Computed values

## InSbO2F4 (P2/c)
an estimate of the branch point (r2SCAN+rVV10) results
branch-point energy EBP above the valence-band edge: 2.65 eV